First-principles data

| crystal | symmetry | case | functional | volume per atom [Å³ per atom] |
|---|---|---|---|---|
| Au4Si | I-42m | -4.5% uniaxial strain along [110] | HSE06 hybrid DFT | 17.8 |
| ordered Nb₂Te₀.₅S₀.₅ | Imma, No. 74 | - | r2SCAN+rVV10+SOC | 20.6 |
| Ir₂PtRh₃Ti₂ | Fmmm, No. 69 | - | HSE06 hybrid DFT | 14.0 |
| CsH₄N₂Rb | Pm, No. 6 | -1.5% biaxial strain in the (001) plane | PET-MAD-S 1.6+D3(BJ) (machine-learned potential) | 15.6 |